{"compound": "the aqueous cleavage of the Ge-H bond of Ge(GeH3)F2-H (a cluster model of germanium) by F⁻", "system": "3 further explicit waters, etchant at 1 mol/L, an alternative to the lowest path found, associative path", "method": "LC-ωPBE-D3(BJ)/SMD//B3LYP-D4", "remark": "this method missed its lab check; rough, as a constrained structure stands in for a saddle; ωB97M-V's barriers for Ge and SiGe are far above those from measured etch rates", "maximum Gibbs energy rise from the reactants or any minimum to a later transition state at 25 °C [kJ/mol]": 150.7}
{"compound": "H⁻ production by DEA to gas-phase AlHF2 with AlF2 as the neutral fragment", "method": "B2GP-PLYP-D3(BJ)//ωB97X-D3(BJ)", "remark": "not checked against measurements", "thermochemical threshold at 0 K [eV]": 3.05}
{"compound": "bare (0001) face of cobalt", "system": "tetrakis(dimethylamido)hafnium adsorbed on a full inhibitor layer of (dimethylamino)trimethylsilane (bound by SiMe3(NMe2) → SiC5H14N* + ½ H2; 2.0 per nm²), in-plane cell area 1.47 nm²", "method": "rev-vdW-DF2//r2SCAN+rVV10", "remark": "not checked against measurements", "molecular ΔE_ads (negative for binding) [eV]": -0.72}
{"compound": "Si4O5N2/Si(001)", "system": "O atom (bonded to 2 Si at 1.62 to 1.67 Å with an angle of 129°; 1.9 Å from the defect's centre; 5.2 Å into the amorphous Si4O5N2 from the interface) at a Si dangling bond (backed by two N and one O) with added F (charge 0; 4.1 Å into the amorphous Si4O5N2 from the interface) in a stack", "method": "r2SCAN ΔSCF on HSE06 geometries", "remark": "atoms' shifts narrowly missed their lab check; one small model of the interface", "O 1s CLS vs. the same atom with the defect absent [eV]": 0.30}
{"compound": "unsupported (001) nanosheet comprising 6 cationic layers of orthorhombic Pca21-HfO2", "system": "26 Å² surface cell with NH occupying 2 of the O sites on each side, polar along [001], faces identified by polarization as cut", "method": "r2SCAN+rVV10", "remark": "not checked against measurements; the film left that phase as it relaxed, and what it became depends on the search", "surface excess energy per unit area, averaged over the top and bottom surfaces and referenced to the crystal and free NH3 and H2O at 0 K [J/m^2]": 3.173, "E − E_ref (ref.: bulk monoclinic P21/c with isolated NH3 and H2O at 0 K) [meV per cation]": 909.5}
{"compound": "an O vacancy near the interface of amorphous HfO2 on amorphous Al2O3", "system": "3.1 Å into the amorphous Al2O3 from interface 2, at a site bonded to 3 Al, Fermi level at the VBM of amorphous HfO2, against O2 molecules", "method": "HSE06", "remark": "one site in one model; not checked against measurements", "formation energy of the defect with charge q = +1 [eV]": 2.63, "formation energy of the defect with charge q = 0 [eV]": 6.18}
{"compound": "amorphous oxide with a metal composition of In:Ga:Zn = 4:2:3", "system": "O atom (bonded to 2 In and 1 Zn; 3.95 Å from the defect) at an O vacancy holding one H (charge +1; as H on metal; the missing O was bonded to 1 In, 1 Ga and 2 Zn; nearest metals Ga at 1.7 Å, Zn at 2.1 Å, In at 2.5 Å, Zn at 2.8 Å and Zn at 3.5 Å)", "method": "LAK on r2SCAN geometries", "remark": "such values missed their lab check; a learned potential made the glass", "¹⁷O C_Q [MHz]": 4.91}
{"compound": "a free-standing (110) film of 8 cation layers cut from polar orthorhombic (Pca21) Hf0.5Zr0.5O2", "system": "polar axis c, Hf and Zr in alternate planes, bare", "method": "r2SCAN+rVV10", "remark": "not checked against measurements", "polar displacement ratio u_mid/u_bulk (mid-film component along u_bulk) [%]": 97, "in-plane polar displacement of cations relative to anions at the film centre (magnitude) [Å]": 0.281, "magnitude of the out-of-plane cation–anion polar displacement at the film center [Å]": 0.000}
{"compound": "Ge-doped Si (Fd-3m, 9.2×10²⁰ cm⁻³, 1.85 at.% substitutional Ge)", "system": "periodic neutral impurities, r2SCAN lattice of the undoped host, spin-orbit coupling neglected", "method": "TASK on r2SCAN geometries", "remark": "the same calculation in HSE06 missed its lab check", "calculated doping-induced band gap change between the host-like band edges [eV]": -0.006}
{"compound": "amorphous Si3N4 surface with 4.3 NH2 nm⁻² and 4.3 NH nm⁻²", "system": "reaction N-H* + MoCl5 → N-MoCl4* + HCl at a full inhibitor layer of benzoic acid (bound by PhCOOH + NH2* → C7H5O2* + NH3; 4.3 per nm²), at a gas pressure of 10 Pa, in a 1.16 nm² simulation cell", "method": "transition-state theory on rev-vdW-DF2//r2SCAN+rVV10", "remark": "not checked against measurements; a higher saddle may lie on the way; an unconfirmed saddle; its edge-sharing tetrahedra may be unusually reactive; one patch of a glass that a learned potential made; the by-product is still bonded; the slab has a lower form; with estimated vibrations", "log10 of the reverse rate constant in s⁻¹ at 400 °C": 10.1}
{"compound": "polar orthorhombic (Pca21) ZrO2 with Ga on 6.25% of the cation sites and F on 3.12% of the anion sites", "system": "zero stress, single Zr30Ga2O62F2 SQS, single domain, axis 1 ∥ long axis, axis 3 ∥ P (fluorite reference)", "method": "r2SCAN", "remark": "not checked against measurements", "C44 [GPa]": 77, "C55 [GPa]": 65, "C66 [GPa]": 102}
{"compound": "polar orthorhombic (Pca21) ZrO2 with Co on 6.25% of the cation sites and compensating vacancies on 3.12% of the O sites", "system": "σ = 0, single SQS configuration, Zr30Co2O62", "method": "HSE06", "remark": "not checked against measurements", "unit-cell parameter a [Å]": 5.254, "unit-cell parameter b [Å]": 5.054, "cell parameter c [Å]": 5.103}